ωB97M-V//ωB97X-D3(BJ) gives gaseous Co(EtCp)(OH) (name: (ethylcyclopentadienyl)(hydroxo)cobalt) (remark: not checked against measurements) a VEA of 0.72 eV, an adiabatic electron affinity E_ea of 0.95 eV and a first VDE of the corresponding monoanion of 1.00 eV.
DD-r2SCAN gives a F-for-O substitution paired with a Sn-for-Si substitution (FO–SnSi) in α-quartz SiO2 (net spin 1 μB at charge 0 and 0 μB at charge -1, in a metastable form at charge -1) (remark: it has rearranged away from the named sites; such barriers missed their lab check, and real ones can be far lower) a classical barrier to electron trapping by the defect in charge state 0, from configuration-coordinate curves of 1.99 eV and a ΔE_b for e⁻ capture (Marcus), initial charge state 0 of 1.41 eV.
DFT (r2SCAN) predicts that a Ga atom (neighbours O at 1.85, 1.87 and 1.91 Å; H at 1.54 Å; nearest metal Ga at 3.02 Å; 1.54 Å from the defect) at interstitial H (charge -1; as H on metal; nearest metals Ga at 1.5 Å, Ga at 2.2 Å, Ga at 2.7 Å, Ga at 2.8 Å and Ga at 2.9 Å) in glassy Ga2O3 (remark: not checked against measurements; a learned potential made the glass; usually not the lowest form at this charge; without the cell's charged background, about 0.2 eV higher per unit of positive charge; with the core hole its sign may differ) has an initial-state Ga 1s core-level binding energy shift relative to the Ga average in the defect-free film of -0.13 eV and a ΔE_B(Ga 1s, initial state) with respect to the same site in the defect-free cell of 0.14 eV.
DFT (r2SCAN) gives a N-for-Te substitution (NTe) in ZnTe (space group F-43m, #216) (charge -1, Td symmetry, local vibrational mode: the highest of 2, 3-fold degenerate) an isotopic shift in harmonic frequency on replacing the defect's ¹⁴N with ¹⁵N of -15.9 cm^-1.
DFT-LDA predicts that perovskite-type BaZrO3 co-doped on the Zr sublattice with 1 Ga and 1 Ta per 8 formula units (lowest arrangement found, stress-free, space group P4/m, pseudocubic axes a ≤ b ≤ c, single domain at 0 K and fixed strain) (remark: the same calculation in r2SCAN+rVV10 missed its lab check) has an average static dielectric constant of 46.6, a static dielectric constant along a of 46.6, a b-axis static dielectric constant of 46.6 and a static k value in the c direction of 46.4.
hybrid DFT (HSE06) gives a Mg-for-Si substitution paired with a Si monovacancy (MgSi–VSi) in 4H-SiC (on the quasi-cubic site of Si and the quasi-cubic site of Si, net spin 1 μB at charge -1 and 2 μB at charge -2, in a metastable form at charge -2) (remark: the same atoms are lower as another defect; may be a broken-symmetry spin state; the spin is unsure; the pair isn't bound at some charges; such values missed their lab check) a relaxation energy in charge state -1, from the equilibrium geometry of charge state -2 of 0.48 eV, a Huang-Rhys parameter for charge state -1, from the relaxed geometry of charge state -2 of 8.6, an effective harmonic phonon energy of the q = -1 potential energy curve in the -1/-2 configuration coordinate diagram of 49 meV, a relaxation energy in charge state -2, from the equilibrium geometry of charge state -1 of 0.36 eV, a Huang-Rhys parameter for charge state -2, from the relaxed geometry of charge state -1 of 7.2 and an effective harmonic phonon energy of the q = -2 potential energy curve in the -1/-2 configuration coordinate diagram of 41 meV.
PBE0-D3(BJ) on r2SCAN+rVV10 geometries predicts that one triplet O2 molecule in CaMgSi2O6 with an amorphous structure (at one cell's bottleneck, in a ring of 2 Ca, 1 Mg, 3 Si and 6 O atoms, centred 1.74 Å from the nearest atom of the undisturbed glass, closest contact O to O 2.30 Å) (remark: not checked against measurements; a learned potential made the glass; bonds of the glass change; the search can miss sites where the gas takes an electron or reacts; a lower path may be missing) has an overall permeation barrier along the optimal minimum-energy path (MEP) through the glass, referenced to the isolated gas species of 3.14 eV and a migration energy E_m (deepest site to the peak of the lowest-barrier path across the glass) of 2.39 eV.
r2SCAN molecular dynamics gives a PKA on the P sublattice of GaP (space group F-43m, #216) (bonded to 4 Ga, 144-atom cell at 0 K, kicked about 3° off [111], 68° from pointing at a bonded neighbour, on a line that passes 2.0 Å from the Ga atom 4.0 Å ahead) a greatest distance of the primary recoil atom from its original site for an initial kinetic energy of 14.3 eV of 6.91 Å.
optB88-vdW//rev-vdW-DF2 predicts that the surface reaction MoO2Br2(ads) + SiCl3(ads) → MoO2Br(ads) + SiBrCl3(ads) on Si-terminated Mo5Si3(110) (remark: this method puts whole depositions too far uphill) has a ΔE_rxn (species adsorbed separately) of 0.91 eV.
rev-vdW-DF2 predicts that the band of the rock of CH3 bonded to C (mixed with the skeletal bend at N bonded to two C and Hf; skeletal bend at Hf bonded to two Ge and three N; the 3rd highest in wavenumber of 3 such; one mode per cell) at the reacting site after the step Hf(NEtMe)4 → Hf(NEtMe)3* + NEtMe* on pristine Ge(100) in the p(2×2) asymmetric-dimer structure (1.3 nm² cell) (remark: not checked against measurements; the product may have lower forms) has an IR intensity per cell with the field normal to the surface of 5.2 km/mol.
DFT (r2SCAN) predicts that a Ga atom (bonded to 5 O; 3.60 Å from the defect) at an O vacancy holding two H (charge 0; as two H on metals; the missing O was bonded to 2 In and 1 Ga; nearest metals Ga at 2.0 Å, In at 2.0 Å, In at 2.2 Å, Ga at 3.2 Å and Ga at 3.4 Å) in non-crystalline In–Ga–Zn oxide with [In]:[Ga]:[Zn] = 3:2:1 (remark: not checked against measurements; a learned potential made the glass; with the core hole its sign may differ) has an initial-state Ga 1s core-level binding energy shift relative to the Ga average in the defect-free film of 0.06 eV and a ΔE_B(Ga 1s, initial state) with respect to the same site in the defect-free cell of -0.06 eV.
DFT (PBEsol) predicts that the band of the rock of NH2 bonded to Si (3 modes per cell) at the reacting site before the step N-H* + SiPh(OMe)3 → N-SiPh(OMe)2* + MeOH on β-Si3N4(0001) with 6.0 NH2 and 6.0 NH per nm² (1.5 nm² cell) (remark: not checked against measurements; rough, from few k-points) has a sum of the two in-plane components of the infrared intensity per cell of 370 km/mol.